{"formula": "tetragonal Ti2N", "sg": "P4_2/mnm", "case": "Ni diffusion via vacancies, substitutional on the Ti site, paired with a Ti vacancy, chemical potentials limited by the elemental phases or spontaneous vacancy formation, competing compounds neglected", "xc": "PBEsol on r²SCAN geometries", "remark": "the same calculation in r2SCAN missed its lab check; diffusion in real samples may be far faster", "activation energy of diffusion with equilibrium vacancies, Ti-rich [eV]": 5.93, "activation energy of diffusion with equilibrium vacancies, N-rich [eV]": 3.72}
{"formula": "monoclinic HfO2", "sg": "P21/c", "case": "Si migration by the vacancy mechanism, path: the lowest for long-range travel along one line, on Hf's site, paired with a vacancy of Hf, charge -4", "xc": "HSE", "remark": "a rival form or path lies close; not checked against measurements", "pressure derivative of the migration barrier, dE_m/dP [Å3]": -11.3, "rate of change of the diffusion barrier with equibiaxial tensile strain in the (001) plane [meV/%]": 132, "dE_m/dε (uniaxial stress ∥ [100], tensile ε > 0) [meV/%]": -27}